Relaxed structures from a DFT study of these cases:
- interstitial F in Ti2AlC (P63/mmc)
- a neutral Al vacancy in Ti2AlC (P63/mmc)
- F trapped at a vacancy of Al in Ti2AlC (P63/mmc)
- a neutral C vacancy in Ti2AlC (P63/mmc)
- F trapped at a vacancy of C in Ti2AlC (P63/mmc)
- a neutral Ti vacancy in Ti2AlC (P63/mmc); reconstructed, with one Al atom moved from its own site to a site of Ti
- F trapped at a vacancy of Ti in Ti2AlC (P63/mmc)
- F migration by the interstitial mechanism in Ti2AlC (P63/mmc)

They can include metastable forms, forms that only their symmetry keeps from distorting, and reference structures, such as a clean host or a free molecule. Many lattices were held, and may come from another functional. Learned potentials proposed many of the starting structures, and made any amorphous part.

A supercell (32 Al, 32 C, 1 F and 64 Ti atoms), relaxed in r2SCAN:
129
Lattice="6.1131 -10.5883 0 -6.1131 -10.5883 0 0 0 -13.7095" pbc="T T T"
C 0.002 -15.881 -13.697
C 3.055 -15.881 -13.697
C -1.526 -13.235 -13.696
C 1.528 -13.236 -13.707
C 4.582 -13.235 -13.696
C 0.001 -10.592 -13.697
C 3.056 -10.592 -13.697
C -1.527 -7.94 -13.701
C 4.583 -7.941 -13.701
C 1.528 -2.649 -13.701
Ti 0.006 -19.416 -12.569
Ti -1.53 -16.766 -12.553
Ti 1.528 -16.774 -12.557
Ti -3.058 -14.12 -12.553
Ti -4.585 -11.464 -12.569
Ti -1.536 -11.467 -12.556
Ti 4.592 -11.467 -12.556
Ti -3.062 -8.828 -12.569
Ti 0.001 -8.822 -12.553
Ti 3.056 -8.822 -12.553
Ti -1.526 -6.177 -12.553
Ti 1.528 -6.177 -12.563
Ti 0.001 -3.532 -12.553
Ti 0.004 -14.116 -12.549
Ti 3.052 -14.116 -12.549
Ti 1.528 -11.476 -12.549
Al 0.001 -17.657 -10.282
Al -1.528 -14.998 -10.282
Al 1.528 -15.006 -10.282
Al -3.067 -12.344 -10.282
Al -0.005 -12.349 -10.282
Al 3.061 -12.349 -10.282
Al -4.585 -9.706 -10.282
Al -1.539 -9.7 -10.282
Al 1.528 -9.706 -10.282
Al 4.596 -9.7 -10.282
Al -3.058 -7.069 -10.282
Al 0.006 -7.054 -10.282
Al 3.051 -7.054 -10.282
Al -1.528 -4.41 -10.282
Al 1.528 -4.418 -10.282
Al 0.01 -1.756 -10.282
Ti 0.006 -19.416 -7.995
Ti -1.53 -16.766 -8.011
Ti 1.528 -16.774 -8.007
Ti -3.058 -14.12 -8.011
Ti 0.004 -14.116 -8.014
Ti 3.053 -14.116 -8.014
Ti -4.585 -11.464 -7.995
Ti -1.536 -11.467 -8.008
Ti 1.528 -11.476 -8.015
Ti 4.592 -11.467 -8.008
Ti -3.062 -8.828 -7.995
Ti 0.001 -8.822 -8.011
Ti 3.056 -8.822 -8.011
Ti -1.526 -6.177 -8.011
Ti 1.528 -6.177 -8
Ti 0.002 -3.532 -8.011
C 0.002 -15.881 -6.867
C 3.055 -15.881 -6.867
C -1.526 -13.235 -6.868
C 1.528 -13.236 -6.857
C 4.582 -13.235 -6.868
C 0.001 -10.592 -6.867
C 3.056 -10.592 -6.867
C -1.527 -7.941 -6.863
C 1.528 -7.941 -6.855
C 4.584 -7.941 -6.863
C 0.001 -5.295 -6.855
C 3.056 -5.295 -6.855
C 1.528 -2.649 -6.862
C -6.104 -10.583 -6.835
C -3.065 -10.584 -6.835
C -4.585 -7.952 -6.835
Ti -0.009 -17.636 -5.709
Ti -1.522 -14.996 -5.719
Ti 1.528 -15.002 -5.706
Ti -3.052 -12.367 -5.71
Ti -0.001 -12.353 -5.708
Ti 3.058 -12.353 -5.708
Ti -1.514 -9.704 -5.71
Ti 1.529 -9.714 -5.72
Ti 4.571 -9.704 -5.71
Ti -0.004 -7.06 -5.697
Ti 3.06 -7.06 -5.698
Ti -3.047 -7.047 -5.709
Ti -1.535 -4.407 -5.719
Ti 1.528 -4.408 -5.697
Ti -0.005 -1.778 -5.71
Ti -4.584 -9.706 -5.645
Al -0.323 -19.226 -3.427
Al 1.528 -16.786 -3.427
Al -1.555 -16.68 -3.427
Al -2.995 -14.188 -3.427
Al 0.008 -14.118 -3.427
Al 3.048 -14.118 -3.427
Al -4.585 -11.851 -3.427
Al -1.543 -11.465 -3.427
Al 1.528 -11.484 -3.427
Al 4.599 -11.465 -3.427
F -4.59 -9.702 -3.428
Al 0.089 -8.844 -3.427
Al 2.969 -8.843 -3.427
Al -2.73 -8.636 -3.427
Al 1.528 -6.176 -3.427
Al -1.502 -6.09 -3.427
Al -0.061 -3.599 -3.427
Ti -4.584 -9.706 -1.209
Ti -0.004 -7.06 -1.157
Ti 3.06 -7.06 -1.157
Ti 1.528 -4.408 -1.157
Ti -0.009 -17.636 -1.145
Ti -1.522 -14.996 -1.135
Ti 1.528 -15.002 -1.148
Ti -3.052 -12.367 -1.145
Ti -0.001 -12.353 -1.146
Ti 3.058 -12.353 -1.146
Ti -1.514 -9.704 -1.144
Ti 1.528 -9.714 -1.135
Ti 4.571 -9.704 -1.144
Ti -3.047 -7.047 -1.145
Ti -1.535 -4.408 -1.135
Ti -0.005 -1.778 -1.145
C -6.104 -10.583 -0.019
C -3.066 -10.584 -0.019
C -4.585 -7.952 -0.019
C 1.528 -7.941 0
C 0.001 -5.295 0.001
C 3.056 -5.295 0.001

A supercell (31 Al, 32 C, 1 F and 64 Ti atoms), relaxed in r2SCAN:
128
Lattice="6.1131 -10.5883 0 -6.1131 -10.5883 0 0 0 -13.7095" pbc="T T T"
C -0.001 -15.884 -13.701
C -1.528 -13.239 -13.703
C 1.527 -13.239 -13.703
C -3.059 -10.587 -13.703
C 0 -10.588 -13.703
C 3.058 -10.587 -13.703
C -4.586 -7.942 -13.701
C -1.531 -7.94 -13.702
C 1.53 -7.94 -13.702
C 4.585 -7.942 -13.701
Ti -0.001 -19.414 -12.555
Ti -1.529 -16.765 -12.555
Ti 1.528 -16.765 -12.555
Ti -3.063 -14.12 -12.562
Ti -0.001 -14.119 -12.552
Ti 3.062 -14.121 -12.562
Ti -4.59 -11.476 -12.562
Ti -1.529 -11.472 -12.552
Ti 1.527 -11.472 -12.552
Ti 4.589 -11.476 -12.562
Ti -3.057 -8.825 -12.553
Ti -0.001 -8.825 -12.552
Ti 3.056 -8.825 -12.553
Ti -1.527 -6.17 -12.562
Ti 1.526 -6.17 -12.562
Ti -0.001 -3.531 -12.544
Al 0 -17.646 -10.285
Al -1.539 -14.994 -10.283
Al 1.538 -14.994 -10.283
Al -3.061 -12.355 -10.282
Al -0.001 -12.351 -10.281
Al 3.06 -12.355 -10.282
Al -4.586 -9.718 -10.283
Al -1.527 -9.707 -10.281
Al 1.526 -9.707 -10.281
Al 4.585 -9.718 -10.283
Al -3.048 -7.051 -10.283
Al -0.001 -7.052 -10.282
Al 3.047 -7.051 -10.283
Al -1.523 -4.408 -10.274
Al 1.522 -4.408 -10.274
Al 0 -1.77 -10.274
Ti 0 -19.417 -8.017
Ti -1.533 -16.763 -8.016
Ti 1.532 -16.763 -8.016
Ti -3.061 -14.111 -7.999
Ti 0 -14.115 -8.013
Ti 3.06 -14.111 -7.999
Ti -4.581 -11.479 -7.999
Ti -1.532 -11.474 -8.003
Ti 1.531 -11.474 -8.003
Ti 4.58 -11.479 -7.999
Ti -3.054 -8.826 -8.013
Ti -0.001 -8.822 -8.003
Ti 3.053 -8.827 -8.013
Ti -1.521 -6.177 -7.998
Ti 1.52 -6.177 -7.999
Ti -0.001 -3.53 -7.971
C -1.527 -18.529 -6.873
C 1.526 -18.529 -6.872
C 0 -15.886 -6.872
C -1.528 -13.236 -6.855
C 1.527 -13.236 -6.855
C -3.056 -10.588 -6.855
C 0 -10.588 -6.854
C 3.055 -10.588 -6.855
C 6.113 -10.587 -6.856
C -1.529 -7.942 -6.856
C 1.528 -7.943 -6.856
C -3.058 -5.296 -6.854
C 3.057 -5.296 -6.855
C 0 -5.288 -6.815
C -1.523 -2.65 -6.816
C 1.523 -2.65 -6.816
Ti 0 -17.649 -5.719
Ti -1.515 -15.004 -5.714
Ti 1.514 -15.004 -5.714
Ti -3.057 -12.352 -5.689
Ti -0.001 -12.351 -5.705
Ti 3.056 -12.352 -5.689
Ti -4.58 -9.693 -5.711
Ti -1.529 -9.706 -5.704
Ti 1.528 -9.706 -5.704
Ti 4.579 -9.693 -5.711
Ti -3.066 -7.071 -5.712
Ti 0 -7.061 -5.689
Ti 3.065 -7.071 -5.712
Ti -1.573 -4.438 -5.699
Ti 1.573 -4.438 -5.701
Ti 0 -1.712 -5.701
Al -0.001 -19.398 -3.433
Al -1.513 -16.78 -3.432
Al 1.512 -16.78 -3.432
Al -2.952 -14.12 -3.433
Al -0.001 -14.125 -3.426
Al 2.95 -14.12 -3.433
Al -1.503 -11.454 -3.423
Al 1.502 -11.454 -3.423
Al -4.532 -11.386 -3.434
Al 4.531 -11.386 -3.434
Al -0.001 -8.855 -3.424
Al -3.06 -8.825 -3.426
Al 3.059 -8.825 -3.426
Al -1.58 -6.274 -3.434
Al 1.579 -6.274 -3.434
F -0.001 -3.533 -2.345
Ti -1.51 -4.402 -1.168
Ti 1.508 -4.402 -1.168
Ti 0 -1.787 -1.169
Ti -0.001 -17.649 -1.143
Ti -1.527 -15.003 -1.144
Ti 1.526 -15.003 -1.144
Ti -0.001 -12.351 -1.143
Ti -3.038 -12.342 -1.149
Ti 3.037 -12.342 -1.15
Ti -4.586 -9.705 -1.147
Ti -1.527 -9.706 -1.145
Ti 1.526 -9.706 -1.145
Ti 4.585 -9.705 -1.147
Ti -3.059 -7.06 -1.146
Ti -0.001 -7.082 -1.149
Ti 3.057 -7.06 -1.146
C -3.055 -5.294 -0.006
C 0 -5.292 -0.013
C 3.054 -5.294 -0.006
C -1.525 -2.649 -0.012
C 1.525 -2.649 -0.012
C -0.001 -0.003 -0.005

A supercell (32 Al, 31 C, 1 F and 64 Ti atoms), relaxed in r2SCAN:
128
Lattice="6.1131 -10.5883 0 -6.1131 -10.5883 0 0 0 -13.7095" pbc="T T T"
C -1.526 -7.94 -13.707
C 1.527 -7.94 -13.707
C 0.001 -5.296 -13.707
Ti -1.525 -16.772 -12.56
Ti 1.527 -16.772 -12.56
Ti -3.06 -14.112 -12.56
Ti 0.001 -14.118 -12.56
Ti 3.061 -14.112 -12.559
Ti -1.534 -11.47 -12.56
Ti 1.535 -11.47 -12.56
Ti -3.055 -8.824 -12.551
Ti 0.001 -8.827 -12.559
Ti 3.057 -8.824 -12.551
Ti -1.53 -6.176 -12.56
Ti 1.532 -6.176 -12.56
Ti 0.001 -3.529 -12.552
Ti 0.001 -19.333 -12.5
Ti -4.514 -11.511 -12.499
Ti 4.515 -11.511 -12.499
Al 0.001 -17.633 -10.275
Al -1.532 -15 -10.283
Al 1.533 -15 -10.283
Al -3.044 -12.355 -10.275
Al 3.046 -12.355 -10.274
Al 0.001 -12.345 -10.284
Al -4.583 -9.705 -10.281
Al -1.525 -9.703 -10.282
Al 1.527 -9.703 -10.282
Al 4.584 -9.705 -10.281
Al -3.054 -7.056 -10.282
Al 0.001 -7.058 -10.282
Al 3.055 -7.056 -10.282
Al -1.527 -4.41 -10.282
Al 1.528 -4.41 -10.282
Al 0.001 -1.762 -10.282
Ti 0.001 -19.413 -8.01
Ti -1.528 -16.765 -8.005
Ti 1.53 -16.765 -8.005
Ti -3.056 -14.118 -8.005
Ti 0.001 -14.118 -8.007
Ti 3.057 -14.118 -8.005
Ti -4.585 -11.47 -8.01
Ti -1.527 -11.471 -8.005
Ti 1.528 -11.471 -8.005
Ti 4.587 -11.47 -8.01
Ti -3.057 -8.825 -8.006
Ti 0.001 -8.824 -8.005
Ti 3.058 -8.825 -8.006
Ti -1.527 -6.177 -8.005
Ti 1.529 -6.177 -8.005
Ti 0.001 -3.529 -8.005
C 0.001 -15.882 -6.855
C -1.528 -13.235 -6.855
C 1.529 -13.235 -6.855
C -3.058 -10.588 -6.855
C 0.001 -10.588 -6.855
C 3.059 -10.588 -6.855
C -4.585 -7.942 -6.855
C -1.528 -7.941 -6.855
C 1.529 -7.941 -6.855
C 4.586 -7.942 -6.855
C -3.056 -5.294 -6.855
C 0.001 -5.294 -6.855
C 3.057 -5.294 -6.855
C -1.527 -2.645 -6.855
C 1.528 -2.645 -6.855
C 0.001 0 -6.855
Ti 0.001 -17.647 -5.704
Ti -1.528 -14.999 -5.704
Ti 1.529 -14.999 -5.704
Ti -3.057 -12.351 -5.703
Ti 0.001 -12.352 -5.704
Ti 3.058 -12.351 -5.703
Ti -4.585 -9.706 -5.699
Ti -1.527 -9.705 -5.704
Ti 1.528 -9.705 -5.704
Ti 4.587 -9.706 -5.699
Ti -3.056 -7.058 -5.705
Ti 0.001 -7.058 -5.703
Ti 3.057 -7.058 -5.705
Ti -1.528 -4.412 -5.705
Ti 1.53 -4.412 -5.705
Ti 0.001 -1.763 -5.699
Al 0.001 -19.414 -3.428
Al -1.527 -16.766 -3.427
Al 1.528 -16.766 -3.427
Al -3.053 -14.12 -3.428
Al 0.001 -14.118 -3.427
Al 3.055 -14.12 -3.428
Al -4.583 -11.471 -3.428
Al -1.525 -11.473 -3.427
Al 1.527 -11.473 -3.427
Al 4.584 -11.471 -3.428
Al -3.044 -8.821 -3.435
Al 0.001 -8.831 -3.426
Al 3.045 -8.821 -3.435
Al -1.532 -6.176 -3.427
Al 1.533 -6.176 -3.427
Al 0.001 -3.543 -3.435
Ti 0.001 -17.647 -1.157
Ti -3.055 -12.352 -1.158
Ti 3.057 -12.352 -1.158
Ti 0.001 -12.349 -1.15
Ti -4.514 -9.665 -1.21
Ti 4.515 -9.665 -1.21
Ti -3.06 -7.064 -1.15
Ti 0.001 -1.843 -1.21
Ti -1.53 -15.001 -1.149
Ti 1.532 -15.001 -1.149
Ti -1.534 -9.707 -1.15
Ti 1.535 -9.707 -1.15
Ti 0.001 -7.058 -1.149
Ti 3.061 -7.064 -1.15
Ti -1.525 -4.404 -1.149
Ti 1.527 -4.404 -1.149
C 0.001 -15.88 -0.002
C -4.593 -13.218 -0.001
C -1.526 -13.236 -0.002
C 1.527 -13.236 -0.002
C -3.075 -10.588 0
C 0.001 -10.588 0
C 3.077 -10.588 0
C -4.593 -7.958 0
C 4.594 -7.958 0
C -3.056 -5.294 0
C 3.057 -5.294 0
C -1.518 -2.63 0
F 0 0 0

A supercell (32 Al, 32 C, 1 F and 63 Ti atoms), relaxed in r2SCAN:
128
Lattice="6.1131 -10.5883 0 -6.1131 -10.5883 0 0 0 -13.7095" pbc="T T T"
C -0.001 -21.158 -13.685
C -0.001 -15.881 -13.703
C -1.534 -13.234 -13.707
C 1.533 -13.234 -13.707
C -3.068 -10.592 -13.704
C 0 -10.588 -13.706
C 3.067 -10.592 -13.704
C -4.587 -7.943 -13.706
C -1.532 -7.939 -13.708
C 1.531 -7.939 -13.708
C 4.586 -7.943 -13.706
Ti -1.529 -16.76 -12.557
Ti 1.527 -16.76 -12.557
Ti -3.054 -14.119 -12.562
Ti -0.001 -14.118 -12.556
Ti 3.053 -14.119 -12.562
Ti -4.596 -11.48 -12.558
Ti -1.527 -11.469 -12.554
Ti 1.526 -11.469 -12.555
Ti 4.595 -11.48 -12.558
Ti -3.055 -8.822 -12.556
Ti 0 -8.822 -12.556
Ti 3.054 -8.822 -12.557
Ti -1.525 -6.171 -12.566
Ti 1.524 -6.171 -12.566
Ti -0.001 -3.516 -12.555
Ti -0.001 -19.398 -12.547
Al -0.001 -17.637 -10.284
Al -1.534 -14.997 -10.283
Al 1.533 -14.997 -10.283
Al -3.063 -12.356 -10.282
Al -0.001 -12.353 -10.285
Al 3.062 -12.356 -10.282
Al -4.586 -9.714 -10.283
Al -1.527 -9.706 -10.285
Al 1.526 -9.706 -10.285
Al 4.585 -9.714 -10.283
Al -3.05 -7.053 -10.287
Al -0.001 -7.054 -10.286
Al 3.049 -7.053 -10.287
Al -1.522 -4.404 -10.278
Al 1.521 -4.404 -10.278
Al 0 -1.774 -10.276
Ti -0.001 -19.419 -8.015
Ti -1.533 -16.765 -8.016
Ti 1.532 -16.765 -8.016
Ti -3.061 -14.113 -8.002
Ti -0.001 -14.117 -8.015
Ti 3.06 -14.113 -8.002
Ti -4.582 -11.48 -8
Ti -1.532 -11.475 -8.004
Ti 1.531 -11.475 -8.004
Ti 4.581 -11.48 -8.001
Ti -3.055 -8.829 -8.012
Ti -0.001 -8.825 -8.004
Ti 3.054 -8.829 -8.012
Ti -1.521 -6.18 -8.003
Ti 1.52 -6.18 -8.003
Ti -0.001 -3.531 -7.976
C -0.001 -15.887 -6.873
C -1.528 -13.238 -6.858
C 1.527 -13.238 -6.858
C -3.057 -10.591 -6.857
C 0 -10.591 -6.856
C 3.056 -10.591 -6.857
C -4.587 -7.943 -6.871
C -1.529 -7.946 -6.857
C 1.528 -7.946 -6.857
C 4.586 -7.943 -6.871
C -3.057 -5.297 -6.858
C 3.056 -5.297 -6.858
C -0.001 -0.003 -6.855
C -0.001 -5.293 -6.823
C -1.523 -2.652 -6.82
C 1.522 -2.652 -6.82
Ti 0 -17.65 -5.718
Ti -1.516 -15.005 -5.716
Ti 1.514 -15.005 -5.716
Ti -3.056 -12.356 -5.69
Ti -0.001 -12.355 -5.708
Ti 3.055 -12.357 -5.691
Ti -4.582 -9.696 -5.706
Ti -1.531 -9.71 -5.702
Ti 1.529 -9.71 -5.702
Ti 4.58 -9.696 -5.706
Ti -3.063 -7.07 -5.713
Ti -0.001 -7.064 -5.693
Ti 3.062 -7.07 -5.713
Ti -1.569 -4.439 -5.705
Ti 1.568 -4.439 -5.705
Ti -0.001 -1.718 -5.707
Al -0.001 -19.391 -3.431
Al -1.511 -16.776 -3.433
Al 1.51 -16.776 -3.433
Al -2.97 -14.139 -3.437
Al -0.001 -14.128 -3.428
Al 2.968 -14.139 -3.437
Al -1.491 -11.462 -3.425
Al 1.49 -11.462 -3.425
Al -4.463 -11.356 -3.441
Al 4.461 -11.356 -3.441
Al -3.049 -8.803 -3.426
Al -0.001 -8.844 -3.424
Al 3.048 -8.802 -3.426
Al -1.564 -6.24 -3.437
Al 1.563 -6.241 -3.437
F -0.001 -3.298 -2.241
Ti 3.054 -12.343 -1.15
Ti -0.001 -7.071 -1.155
Ti -1.514 -4.406 -1.167
Ti 1.512 -4.405 -1.167
Ti -0.001 -17.642 -1.145
Ti -1.525 -15.001 -1.147
Ti 1.524 -15.001 -1.147
Ti -0.001 -12.351 -1.146
Ti -3.055 -12.343 -1.15
Ti -4.593 -9.711 -1.148
Ti -1.529 -9.706 -1.146
Ti 1.528 -9.706 -1.146
Ti 4.592 -9.711 -1.148
Ti -3.06 -7.058 -1.149
Ti 3.059 -7.058 -1.149
Al -0.001 -1.731 -1.126
C -3.053 -5.289 -0.009
C 0 -5.279 -0.02
C 3.052 -5.288 -0.009
C -1.532 -2.655 -0.005
C 1.531 -2.655 -0.004

A supercell (32 Al, 32 C, 1 F and 63 Ti atoms), relaxed in r2SCAN:
128
Lattice="6.1131 -10.5883 0 -6.1131 -10.5883 0 0 0 -13.7095" pbc="T T T"
C 0 -21.138 -13.683
C -1.527 -18.528 -13.691
C 1.526 -18.528 -13.691
C 0 -15.882 -13.69
C -3.068 -10.592 -13.707
C 3.067 -10.592 -13.707
C -1.53 -7.941 -13.707
C 1.53 -7.941 -13.707
Ti -3.049 -14.112 -12.559
Ti 0 -14.113 -12.551
Ti 3.048 -14.112 -12.559
Ti -4.593 -11.482 -12.562
Ti -1.533 -11.471 -12.561
Ti 1.532 -11.471 -12.561
Ti 4.592 -11.482 -12.563
Ti -3.052 -8.825 -12.551
Ti 0 -8.819 -12.56
Ti 3.052 -8.825 -12.551
Ti -1.519 -6.177 -12.566
Ti 1.518 -6.177 -12.566
Ti 0 -3.517 -12.597
Ti 0 -19.392 -12.535
Ti -1.531 -16.757 -12.547
Ti 1.531 -16.757 -12.547
Al 0 -17.637 -10.274
Al -1.536 -14.996 -10.28
Al 1.535 -14.996 -10.28
Al -3.065 -12.356 -10.283
Al 0 -12.353 -10.285
Al 3.064 -12.356 -10.283
Al -4.588 -9.718 -10.28
Al -1.528 -9.707 -10.283
Al 1.527 -9.707 -10.283
Al 4.587 -9.718 -10.28
Al -3.049 -7.052 -10.281
Al 0 -7.052 -10.282
Al 3.048 -7.052 -10.281
Al -1.522 -4.405 -10.291
Al 1.521 -4.405 -10.291
Al 0 -1.775 -10.291
Ti -0.001 -19.418 -8.006
Ti -1.53 -16.767 -8.006
Ti 1.529 -16.767 -8.006
Ti -3.064 -14.123 -8.003
Ti -0.001 -14.121 -8.012
Ti 3.062 -14.123 -8.003
Ti -4.59 -11.477 -8.002
Ti -1.529 -11.473 -8.009
Ti 1.528 -11.473 -8.01
Ti 4.588 -11.478 -8.002
Ti -3.058 -8.828 -8.007
Ti -0.001 -8.828 -8.007
Ti 3.057 -8.828 -8.007
Ti -1.527 -6.172 -7.999
Ti 1.526 -6.172 -7.999
Ti -0.001 -3.534 -8.02
C -0.001 -15.888 -6.863
C -1.529 -13.241 -6.863
C 1.527 -13.241 -6.863
C -3.061 -10.591 -6.858
C -0.001 -10.591 -6.858
C 3.059 -10.591 -6.859
C -4.586 -7.946 -6.858
C -1.532 -7.944 -6.858
C 1.53 -7.944 -6.858
C 4.585 -7.946 -6.858
C -3.053 -5.295 -6.847
C -0.001 -5.293 -6.836
C 3.052 -5.295 -6.848
C -1.526 -2.652 -6.843
C 1.525 -2.652 -6.843
C -0.001 -0.006 -6.85
Ti -0.001 -17.652 -5.707
Ti -1.526 -15.005 -5.711
Ti 1.525 -15.005 -5.711
Ti -0.001 -12.356 -5.711
Ti -3.037 -12.346 -5.703
Ti 3.036 -12.346 -5.703
Ti -4.59 -9.711 -5.698
Ti -1.53 -9.711 -5.703
Ti 1.529 -9.711 -5.703
Ti 4.589 -9.711 -5.698
Ti -3.059 -7.061 -5.707
Ti -0.001 -7.083 -5.702
Ti 3.058 -7.061 -5.707
Ti -1.509 -4.402 -5.682
Ti 1.508 -4.402 -5.682
Ti -0.001 -1.791 -5.699
F 0.001 -3.508 -4.495
Al -0.001 -19.39 -3.417
Al -1.511 -16.776 -3.421
Al 1.51 -16.776 -3.421
Al -2.935 -14.126 -3.424
Al 0 -14.132 -3.429
Al 2.935 -14.126 -3.424
Al -1.489 -11.458 -3.428
Al 1.488 -11.458 -3.428
Al -4.469 -11.372 -3.423
Al 4.468 -11.371 -3.423
Al -0.001 -8.854 -3.425
Al -3.05 -8.806 -3.423
Al 3.05 -8.806 -3.423
Al -1.576 -6.272 -3.421
Al 1.575 -6.273 -3.421
Ti -3.073 -12.353 -1.165
Ti 3.073 -12.353 -1.165
Ti 0 -7.058 -1.165
Ti -1.572 -4.436 -1.155
Ti 1.572 -4.436 -1.154
Ti 0 -17.638 -1.135
Ti -1.512 -15.002 -1.14
Ti 1.511 -15.002 -1.14
Ti 0 -12.352 -1.15
Ti -4.588 -9.693 -1.141
Ti -1.529 -9.704 -1.146
Ti 1.529 -9.704 -1.146
Ti 4.587 -9.693 -1.141
Ti -3.067 -7.066 -1.142
Ti 3.067 -7.066 -1.141
Al 0 -1.662 -1.104
C -3.058 -15.878 0
C 3.058 -15.878 -0.001
C -1.534 -13.231 -0.002
C 1.533 -13.231 -0.002
C 0 -10.589 0.001
C 0 -5.275 -0.042
C -1.524 -2.659 -0.033
C 1.523 -2.659 -0.033
